Computed values

a free-standing (001) film of 6 cation layers cut from tetragonal (P42/nmc) ZrO2, indexed on a 3.6 × 3.6 × 5.2 Å cell, with 1 × (O replaced by 2 F) on each face per 26 Å² cell / HSE06 on r2SCAN+rVV10 geometries (remark: not checked against measurements; the film left that phase as it relaxed, and what it became depends on the search) / excess energy per surface area (mean of both faces, relative to the crystal and free HF and H2O at 0 K) -0.243 J/m² / energy relative to the bulk monoclinic (P21/c) phase and free HF and H2O at 0 K 30.0 meV per cation / energy change from the bare film (per O replaced by 2 F, taking up HF and giving off H2O, negative if favorable) -2.445 eV / magnitude of the difference between its faces' vacuum levels 0.00 eV
slab model of the tetragonal HfO2 (112) surface (P42/nmc, free-standing, 8 cation layers), indexed on a 3.6 × 3.6 × 5.2 Å cell, with 1 × (3 O replaced by 2 N) on each face per 36 Å² cell / PBEsol on r2SCAN+rVV10 geometries (remark: not checked against measurements; the film left that phase as it relaxed, and what it became depends on the search) / excess energy per surface area (mean of both faces, relative to the crystal and free NH3 and H2O at 0 K) 3.173 J/m² / energy relative to the bulk monoclinic (P21/c) phase and free NH3 and H2O at 0 K 1035.1 meV per cation / energy change from the bare film (per 3 O replaced by 2 N, taking up NH3 and giving off H2O, negative if favorable) 3.336 eV / magnitude of the difference between its faces' vacuum levels 0.02 eV
slab model of the tetragonal Hf0.5Zr0.5O2 (001) surface (P42/nmc, free-standing, 6 cation layers), indexed on a 3.6 × 3.6 × 5.2 Å cell, Hf and Zr in alternate planes, with 3 H2O taken up on each face per 26 Å² cell / r2SCAN+rVV10 (remark: not checked against measurements; the film left that phase as it relaxed, and what it became depends on the search) / excess energy per surface area (mean of both faces, relative to the crystal and free H2O at 0 K) -0.662 J/m² / energy relative to the bulk monoclinic (P21/c) phase and free H2O at 0 K -82.1 meV per cation